Simulation summary

Ca₂AuCu₃Ge₄ in #115, platinum-on-gold substitution, site fraction 1/4 by DFT (r2SCAN) -> substitutional energy -0.95 eV
pyrite-type PdN2 in Pa-3, Be substituting for Pd, 1 in 8 by LAK (remark: doubtful: it includes the strain energy of another functional's geometry) -> substitutional energy 0.86 eV
orthorhombic CdP₂, bromine-on-phosphorus substitution (site 2 of 2), site fraction 1/16 by PET-OMat-S (machine-learned potential) -> substitutional energy 0.25 eV
SrMgAu₂Ge₂ in #12, lithium-on-gold substitution, site fraction 1/8 by hybrid DFT (HSE06) (remark: doubtful) -> substitutional energy 0.45 eV
Zr₃Pd₂Al in #123, hafnium-on-zirconium substitution (next to 4 Al, 4 Pd and 4 Zr), site fraction 1/12 by vdW-DF3-opt2 (remark: doubtful: it includes the strain energy of another functional's geometry) -> substitutional energy 0.12 eV
LaNiIn in #157, cadmium-on-indium substitution, site fraction 1/9 by DFT (r2SCAN) -> substitutional energy 0.54 eV
Ca₃Ag₂Zn in #123, scandium-on-calcium substitution (next to 4 Ag and 4 Zn), site fraction 1/12 by hybrid DFT (HSE06) -> substitutional energy -0.08 eV
CoSn₂ in #140, scandium-on-cobalt substitution, site fraction 1/8 by DFT (r2SCAN) -> substitutional energy -0.63 eV
infinite-layer SrCuO₂ in #123, rhenium-on-strontium substitution, site fraction 1/8 by DFT (PBEsol) (remark: doubtful) -> substitutional energy 4.77 eV
B11 TiAu in P4/nmm, Hf substituting for Au, 1 in 16 by MACE-MPA-0 (machine-learned potential) -> substitutional energy 1.25 eV
LiAuC₂ in #187, cadmium-on-gold substitution, site fraction 1/12 by r2SCAN+D3(BJ) -> substitutional energy 0.39 eV
HgTe in F-43m, Si substituting for Te, 1 in 27 by DFT (LDA) (remark: doubtful: it includes the strain energy of another functional's geometry) -> substitutional energy 1.48 eV